PBEsol predicts that SrTiO3 perovskite (P1 phase under (111) epitaxial strain of -1%, referred to pseudocubic axes a ≤ b ≤ c) (remark: the same calculation in PBEsol on the r2SCAN+rVV10 structure missed its lab check; its symmetry isn't settled) has an ε_∞,aa of 6.24, an ion-clamped dielectric constant along b of 6.24 and a cc component of the high-frequency dielectric tensor ε_∞ of 6.29.
PBEsol predicts that perovskite PbTiO3 ((001) film at -3% biaxial strain, space group P4mm, pseudocubic axes a ≤ b) (remark: the same calculation in PBEsol on the r2SCAN+rVV10 structure missed its lab check; functionals give different forms of the perovskite cell) has an ε_∞,aa of 7.24, an ion-clamped dielectric constant along b of 7.24 and a cc component of the high-frequency dielectric tensor ε_∞ of 6.68.
PBEsol on r²SCAN+rVV10 geometries gives (B, Ta) co-doped rutile TiO2 with 1 B and 1 Ta on Ti sites in 8 formula units (lowest-energy config. found, stress = 0, SG P1, ideal rutile axes, a ≤ b) (remark: this method missed its lab check) an ε_∞,aa of 6.15, an ion-clamped dielectric constant along b of 6.33 and a cc component of the high-frequency dielectric tensor ε_∞ of 7.25.
PBEsol on r²SCAN+rVV10 geometries predicts that anatase TiO2 co-doped with 1 Er substituting for Ti and 1 interstitial H per 8 formula units (stress-free Cm phase, most stable arrangement tested, ideal anatase frame with a ≤ b) (remark: this method missed its lab check) has an ε_∞,aa of 5.95, an ion-clamped dielectric constant along b of 6.24 and a cc component of the high-frequency dielectric tensor ε_∞ of 5.64.
PBEsol on r²SCAN+rVV10 geometries gives anatase TiO2 with 2 In for Ti and 1 W for Ti in 8 formula units (lowest arrangement found, stress-free, space group P1, the ideal anatase cell's axes a ≤ b) (remark: this method missed its lab check) an ε_∞,aa of 5.86, an ion-clamped dielectric constant along b of 5.71 and a cc component of the high-frequency dielectric tensor ε_∞ of 5.48.
LDA predicts that a perovskite cell of 8 SrTiO3 units with 1 of its titanium atoms replaced by zirconium (stress-free, space group R3, pseudocubic axes a ≤ b ≤ c) (remark: the same calculation in PBEsol on the r2SCAN+rVV10 structure missed its lab check) has an ε_∞,aa of 5.90, an ion-clamped dielectric constant along b of 5.90 and a cc component of the high-frequency dielectric tensor ε_∞ of 5.90.
PBEsol on r²SCAN+rVV10 geometries gives CaHfO3 perovskite (epitaxial (001) film, -1% in-plane biaxial strain, P21/m symmetry, axes a_pc ≤ b_pc) (remark: this method missed its lab check) an ε_∞,aa of 4.46, an ion-clamped dielectric constant along b of 4.39 and a cc component of the high-frequency dielectric tensor ε_∞ of 4.48.
PBEsol predicts that perovskite SrTiO3 with 1 Sn for Ti in 8 formula units (stress-free, space group R3, pseudocubic axes a ≤ b ≤ c) (remark: the same calculation in PBEsol on the r2SCAN+rVV10 structure missed its lab check) has an ε_∞,aa of 5.75, an ion-clamped dielectric constant along b of 5.75 and a cc component of the high-frequency dielectric tensor ε_∞ of 5.75.
LDA gives (Dy, Ta) co-doped rutile TiO2 with 1 Dy and 1 Ta on Ti sites in 8 formula units (lowest-energy config. found, stress = 0, SG Cm, ideal rutile axes, a ≤ b) (remark: the same calculation in PBEsol on the r2SCAN+rVV10 structure missed its lab check; its symmetry isn't settled) an ε_∞,aa of 6.36, an ion-clamped dielectric constant along b of 6.36 and a cc component of the high-frequency dielectric tensor ε_∞ of 7.37.
PBEsol on r²SCAN+rVV10 geometries gives rutile TiO2 ((101) film clamped to the lattice of SnO2, space group Pc, the ideal rutile cell's axes) (remark: this method missed its lab check) an ε_∞,aa of 6.49, an ion-clamped dielectric constant along b of 6.49 and a cc component of the high-frequency dielectric tensor ε_∞ of 8.22.
PBEsol gives BaSnO3 perovskite ((001) film at +2% biaxial strain, space group Fmmm, pseudocubic axes a ≤ b) (remark: the same calculation in PBEsol on the r2SCAN+rVV10 structure missed its lab check; its symmetry isn't settled; the gap is narrow, which makes responses unsure) an ε_∞,aa of 5.24, an ion-clamped dielectric constant along b of 5.27 and a cc component of the high-frequency dielectric tensor ε_∞ of 5.18.
LDA predicts that rutile TiO2 with 2 Sc for Ti and 1 O vacancy in 8 formula units (lowest arrangement found, (101) film clamped to the lattice of IrO2, space group P1, the ideal rutile cell's axes) (remark: the same calculation in PBEsol on the r2SCAN+rVV10 structure missed its lab check) has an ε_∞,aa of 6.05, an ion-clamped dielectric constant along b of 5.84 and a cc component of the high-frequency dielectric tensor ε_∞ of 6.56.
PBEsol on r²SCAN+rVV10 geometries predicts that perovskite SrTiO3 with 1 Zr for Ti in 4 formula units ((110) film clamped to the lattice of SrRuO3, space group P1, pseudocubic axes a ≤ b) (remark: this method missed its lab check; for one orientation of the dopants) has an ε_∞,aa of 5.65, an ion-clamped dielectric constant along b of 5.65 and a cc component of the high-frequency dielectric tensor ε_∞ of 5.68.
LDA predicts that NaTaO3 perovskite ((001) film at -3% biaxial strain, space group Pna21, pseudocubic axes a ≤ b) (remark: the same calculation in PBEsol on the r2SCAN+rVV10 structure missed its lab check) has an ε_∞,aa of 5.28, an ion-clamped dielectric constant along b of 5.28 and a cc component of the high-frequency dielectric tensor ε_∞ of 5.24.
LDA gives the anatase polymorph of TiO2 with 1 O-site vacancy and substitution of 2 Ti by Dy per 12 formula units (relaxed to zero stress, lowest-energy configuration sampled, SG P1, axes as in ideal anatase, a ≤ b) (remark: the same calculation in PBEsol on the r2SCAN+rVV10 structure missed its lab check; the anatase cell is partly reconstructed) an ε_∞,aa of 6.02, an ion-clamped dielectric constant along b of 5.80 and a cc component of the high-frequency dielectric tensor ε_∞ of 6.06.
PBEsol gives Y-doped rutile TiO2 with 1 Y replacing Ti and 1 interstitial H per 16 formula units (lowest-energy config. found, stress = 0, SG P1, ideal rutile axes, a ≤ b) (remark: the same calculation in PBEsol on the r2SCAN+rVV10 structure missed its lab check; the rutile cell can't hold a distortion that may lower it) an ε_∞,aa of 6.78, an ion-clamped dielectric constant along b of 6.81 and a cc component of the high-frequency dielectric tensor ε_∞ of 7.97.